α-cristobalite SiO2(101) with 4.9 single silanols per nm², band of the Si-H stretch of SiH3 bonded to O (the lower in wavenumber of 2 such; one mode per cell) at the reacting site before the step O-SiH3* + H2O → O-SiH2(OH)* + H2 (earlier: SiH3(NiPr2) binds at O-H and loses NiPr2 as HNiPr2), 1.6 nm² cell / r2SCAN+rVV10 (remark: not checked against measurements) / IR band intensity per simulation cell (electric field along the surface normal) 0.1 km/mol
β-Si3N4(0001) with 6.0 NH2 and 6.0 NH per nm², band of the bend of NH bonded to two Si (the lower in wavenumber of 2 such; one mode per cell) at the reacting site before the step N-H* + Hf(NMe2)4 → N-Hf(NMe2)3* + HNMe2, 1.5 nm² cell / r2SCAN+rVV10 (remark: not checked against measurements) / IR band intensity per simulation cell (electric field along the surface normal) 1.1 km/mol
H/Si(100)-(2×1) at 1 ML coverage (one H on each dimerized Si), band of the scissor of CH2 bonded to C and N (mixed with the antisymmetric deformation of CH3 bonded to C; one mode per cell) at the reacting site after the step Si-H* + Hf(NEtMe)4 → Si-NEtMe* + HfH(NEtMe)3, cell covering 1.2 square nanometres / GGA-PBEsol (remark: not checked against measurements; the product may have lower forms) / IR band intensity per simulation cell (electric field along the surface normal) 0.4 km/mol
otherwise H-covered Ge(110), band of the Ge-H stretch of GeH bonded to three Ge (mixed with the Si-H stretch of SiH bonded to Ge; one mode per cell) at the reacting site after the step SiH3* → SiH* + H2(g) (at two bonded surface atoms (Ge-SiH3 and Ge-H)), 1.4 nm² cell / r2SCAN+rVV10 (remark: not checked against measurements; this method's intensities are noisy on Si and Ge, and weak ones by twofold or more; the product may have lower forms) / IR band intensity per simulation cell (electric field along the surface normal) 11 km/mol
zinc-blende ZnS(110), with one H2S for each top Zn, a third of them split into SH and H, band of the bend of SH bonded to three Zn (mixed with the rock of SH2 bonded to Zn; bend of SH bonded to Zn; 5 modes per cell), 1.2 nm² cell / r2SCAN+rVV10 (remark: not checked against measurements) / IR band intensity per simulation cell (electric field along the surface normal) 5.3 km/mol
hydroxylated α-Al₂O₃(0001) slab bearing 15.3 bridging OH per square nanometer of surface, band of the O-H stretch of hydrogen-bonded OH bonded to two Al and Mo (the higher in wavenumber of 2 such; one mode per cell) at the reacting site after the step O-H* + MoOCl4 → O-MoOCl3* + HCl, cell covering 1.4 square nanometres / GGA-PBEsol (remark: not checked against measurements; the product may have lower forms) / IR band intensity per simulation cell (electric field along the surface normal) 3.8 km/mol
hydroxylated wurtzite ZnO(0001), with 5.6 bridging OH per nm², band of the rock of CH3 bonded to Si (the highest in wavenumber of 3 such; 3 modes per cell) at the reacting site after the step O-H* + SiMe3(NMe2) → O-SiMe3* + HNMe2, 1.1 nm² cell / GGA-PBEsol (remark: not checked against measurements; the slab has an unscreened polarization field; the product may have lower forms) / IR band intensity per simulation cell (electric field along the surface normal) 5.0 km/mol
pristine Ru(0001), band of the symmetric Ru-F stretch of F bonded to three Ru (one mode per cell) at the reacting site before the step F* + H* → HF (earlier: HF dissociates at a bond to H), cell covering 1.0 square nanometres / rev-vdW-DF2 (remark: not checked against measurements) / IR band intensity per simulation cell (electric field along the surface normal) 6.8 km/mol
amorphous HfO₂ with a surface OH density of 6.7 nm⁻², band of the Hf-O stretch of OH bonded to Hf (3 modes per cell), cell covering 1.2 square nanometres / GGA-PBEsol (remark: not checked against measurements; one small patch, and a learned potential made the glass; rough, from few k-points) / I_IR per cell (in-plane, x + y) 260 km/mol